IrCr3N (Pm-3m) was studied in DFT-r2SCAN, where its volumetric mass density equals 10.27 g cm⁻³, its energy relative to competing phases equals 94 meV atom⁻¹, its cohesive energy (E_coh) equals 4.81 eV atom⁻¹ and its density of states at the Fermi level equals 0.58 per eV per atom. Within DFT-r2SCAN, FeB (Cmcm) is found to have a formation energy from the elements of -0.27 eV atom⁻¹. As measured, FeB (Pnma) has a formation enthalpy of -71.13 kJ/mol (298 K). Within a search for hops corrected in HSE06 (with a learned potential, which alone relaxed some or all structures), Al6Ca5O14 (Cmc2_1) (remark: here with no correction for the supercell's size) is found to have a HSE06 migration barrier of interstitial Cu along the lowest-energy path of 0.834 eV. Ti4CaN6 (C2/m) was studied in DFT-r2SCAN, where its formation energy from the elements equals -1.67 eV atom⁻¹.